Calculated properties

Calculations on a neutral Al vacancy (site 6 of 7) in GaAl7N8 (Cm) (32-atom cell) with LDA (remark: doubtful: the moment doesn't fit the electron count, so bands are partly filled on this k-mesh) yield a net spin moment of the cell of 1.157 μB and a largest spin moment on one atom of 0.348 μB. With r2SCAN+D3(BJ), we obtain for the O_N defect (site 1 of 8) in ordered Ge₀.₅Si₂.₅N₄ (Pm) (x_O = 12.5%) a net spin moment of the cell of 1 μB and a largest spin moment on one atom of 0.336 μB. Calculations on the V_In (q = 0) defect (site 2 of 2) in ScIn₂GaO₆ (R3) (cell size N_atoms = 40) with GGA-PBE yield a net spin moment of the cell of 2.998 μB and a largest spin moment on one atom of 0.377 μB. With r²SCAN, we obtain for the In_Mg defect in ordered Mg₀.₇₅Zn₀.₂₅O (Pm-3m) (1/12 substitution) (remark: doubtful) a net spin moment of the cell of 0.364 μB and a largest spin moment on one atom of 0.032 μB. With GGA-PBEsol, we obtain for the V_Si (q = 0) defect in TiSiO₄ (Cmmm) (cell size N_atoms = 24) (remark: doubtful: the moment doesn't fit the electron count, so bands are partly filled on this k-mesh) a net spin moment of the cell of 3.659 μB and a largest spin moment on one atom of 0.752 μB. Calculations on the Mn_Cu defect in Cu₂O (P4₂/nnm) (1-in-16 doping, with -1.5% equibiaxial strain parallel to (001)) with r²SCAN yield a net spin moment of the cell of 4.032 μB and a largest spin moment on one atom of 3.361 μB. With r2SCAN+rVV10, we obtain for a neutral Sc vacancy in ScTaO4 (C2/c) (24-atom cell) a net spin moment of the cell of 3 μB and a largest spin moment on one atom of 0.587 μB. Calculations on the C_N defect (site 3 of 6) in In₂Ga₃AlN₆ (P3m1) (1/24 substitution) with GGA-PBEsol (remark: doubtful) yield a net spin moment of the cell of 0.222 μB and a largest spin moment on one atom of 0.026 μB. Calculations on Zn substituting for Al (site 1 of 3) in GaAl3O6 (R3) (1 in 12) with LDA yield a net spin moment of the cell of 1 μB and a largest spin moment on one atom of 0.121 μB. Calculations on the Te_Br defect in NaCl-type NaBr (1/16 substitution) with optB88-vdW yield a net spin moment of the cell of 1 μB and a largest spin moment on one atom of 0.721 μB. Calculations on the V_Sn (q = 0) defect (site 1 of 2) in SnSi₅ (Fmm2) (cell size N_atoms = 36) with r²SCAN (remark: doubtful: the moment doesn't fit the electron count, so bands are partly filled on this k-mesh) yield a net spin moment of the cell of 1.041 μB and a largest spin moment on one atom of 0.126 μB. With LDA, we obtain for the B_Si defect in α-quartz SiO₂ (x_B = 11.1%) a net spin moment of the cell of 1 μB and a largest spin moment on one atom of 0.153 μB. With GGA-PBEsol, we obtain for the V_In (q = 0) defect in InGaAsSb (R3m) (cell size N_atoms = 28) (remark: doubtful) a net spin moment of the cell of 0.354 μB and a largest spin moment on one atom of 0.021 μB. Calculations on the Al_As (q = 0) defect (site 3 of 5) in Al₈As₇Bi (Pmm2) (cell size N_atoms = 32) with TPSS (remark: doubtful: the moment doesn't fit the electron count, so bands are partly filled on this k-mesh) yield a net spin moment of the cell of 0.664 μB and a largest spin moment on one atom of 0.048 μB. With r2SCAN+D3(BJ), we obtain for P substituting for Te in wurtzite MgTe (P63mc) (under -0.75% of biaxial strain in the (0001) plane, 12.5% P) (remark: doubtful: the moment doesn't fit the electron count, so bands are partly filled on this k-mesh) a net spin moment of the cell of 0.772 μB and a largest spin moment on one atom of 0.155 μB. With LDA, we obtain for Bi substituting for Se (next to 3 Cd and 1 Zn) in CdZnSSe (P3m1) (1 in 8) (remark: doubtful: the moment doesn't fit the electron count, so bands are partly filled on this k-mesh) a net spin moment of the cell of 0.653 μB and a largest spin moment on one atom of 0.133 μB. Calculations on the V_Cr (q = 0) defect in CuAlCr₄S₈ (I-4m2) (cell size N_atoms = 28) with r²SCAN yield a net spin moment of the cell of 18 μB and a largest spin moment on one atom of 2.742 μB. With GGA-PBE, we obtain for a neutral N interstitial in rock-salt GaN (Fm-3m) (32-atom cell) (remark: doubtful: the moment doesn't fit the electron count, so bands are partly filled on this k-mesh) a net spin moment of the cell of 0.894 μB and a largest spin moment on one atom of 0.156 μB. Calculations on the V_Al (q = 0) defect in ordered Ga₀.₅Al₀.₅P (Pmn2₁) (cell size N_atoms = 32) with GGA-PBEsol (remark: doubtful: the moment doesn't fit the electron count, so bands are partly filled on this k-mesh) yield a net spin moment of the cell of 1.85 μB and a largest spin moment on one atom of 0.143 μB. With GGA-PBEsol, we obtain for the Pd_Cu defect in Cu₂Ga₂S₃Se (C2) (x_Pd = 12.5%) (remark: doubtful) a net spin moment of the cell of 0.223 μB and a largest spin moment on one atom of 0.086 μB. With HSE, we obtain for the V_Si (q = 0) defect (next to 1 Nb and 3 Te) in ScSi₂NbTe₈ (Cm) (cell size N_atoms = 36) (remark: doubtful) a net spin moment of the cell of 0.500 μB and a largest spin moment on one atom of 0.325 μB. Calculations on a vanadium-for-tin substitution in TiSnS₃Se (P3m1) (1/4 substitution) with PBE+D3(BJ) yield a net spin moment of the cell of 0.999 μB and a largest spin moment on one atom of 1.003 μB. Calculations on Zn substituting for B in a sheet of AlBN2 (1 in 8) with LDA yield a net spin moment of the cell of 1 μB and a largest spin moment on one atom of 0.092 μB. Calculations on the N_O defect (next to 2 Ta) in K₂TaSbO₆ (P4/mmm) (x_N = 16.7%) with r²SCAN yield a net spin moment of the cell of 1 μB and a largest spin moment on one atom of 0.653 μB. Calculations on the C_N defect in Ba₂ZnN₂ (Immm) (10% C doping, -1% biaxial strain in the (100) plane) with rSCAN yield a net spin moment of the cell of 1 μB and a largest spin moment on one atom of 0.367 μB. Calculations on Mg substituting for Si (site 5 of 9) in GeSi9 (R3m) (1 in 36) with GGA-PBEsol (remark: doubtful) yield a net spin moment of the cell of 0.136 μB and a largest spin moment on one atom of 0.014 μB. With r²SCAN, we obtain for Cu substituting for Zn in ZnF2 (Pbcn) (25% Cu) a net spin moment of the cell of 1 μB and a largest spin moment on one atom of 0.788 μB. Calculations on Hg substituting for Na in Na2Be2O3 (P21/c) (1 in 8) with r2SCAN+rVV10 yield a net spin moment of the cell of 0.999 μB and a largest spin moment on one atom of 0.163 μB. With PBE0, we obtain for the Al_Si defect (site 1 of 2) in alpha-Si₃N₄ (1/12 substitution) (remark: doubtful) a net spin moment of the cell of 0.000 μB and a largest spin moment on one atom of 0.001 μB. Calculations on the N_O defect (next to 1 Li and 1 W) in Li₂CuW₂O₈ (P-1) (x_N = 6.25%) with GGA-PBE yield a net spin moment of the cell of 1 μB and a largest spin moment on one atom of 0.409 μB. With GGA-PBEsol, we obtain for the V_Zn (q = 0) defect (site 2 of 2) in CdZn₃S₂Se₂ (Cmm2) (cell size N_atoms = 32) (remark: doubtful: the moment doesn't fit the electron count, so bands are partly filled on this k-mesh) a net spin moment of the cell of 0.863 μB and a largest spin moment on one atom of 0.111 μB. Calculations on the I_Se defect in stannite-type Cu₂ZnSnSe₄ (1/20 substitution) with r2SCAN0 (remark: doubtful) yield a net spin moment of the cell of 1 μB.